compound; symmetry; system; theory; remark; hole effective mass (harmonic mean over directions) [m_e]; lab value
PtZrTiS6; -; sheet; GLLB-SC; -; 0.442; -
wurtzite CdSe; P63mc; at 2 GPa; DFT-PBEsol; -; 0.182; CdSe (P63mc) at ambient pressure: hole mass = 0.6 m_e (density-of-states)
SnGeN2; Ima2, #46; -; vdW-DF-C09; -; 0.546; -
bismuth niobate; Cmmm, #65; -; PBE+rVV10L; -; 0.342; -
Mg2ZnO3; P-3m1, #164; +1.6% strain along the [1-100] axis, no transverse cell relaxation; GLLB-SC; -; 1.328; -
Zn3S2Se; P3m1, #156; (11-20) biaxial strain, ε = -1.2%; DFT (LDA); -; 0.297; -
In3Ga2AlN6; P3m1, #156; -; DFT-PBE; -; 0.175; -
lithium bismuthate; R-3c, #167; -; mBJ; doubtful; 2.832; -